Formula  System  Functional  Remark  ε(+1/-1) − E_VBM, GaN [eV]
interstitial H near the interface of SiO2 on the polar faces of GaN  3.6 Å into the amorphous SiO2 from interface 2, the N face, (000-1), of GaN against SiO2, bonded to 1 O at charge +1, bonded to 1 Ga at charge -1  r2SCAN  one site in one model; one charge is only metastable; includes a wider rearrangement of the stack; the same calculation in HSE06 missed its lab check  2.48
near-interface interstitial H atom in the Al₂O₃-on-GaN(0001) stack  interface 1: Ga-face GaN(0001)/Al₂O₃, 1.3 Å into GaN, coordination: 1 N (q = +1), 1 Ga (q = -1)  r2SCAN  one site in one model; its depth differs with its charge; the same calculation in HSE06 missed its lab check  1.94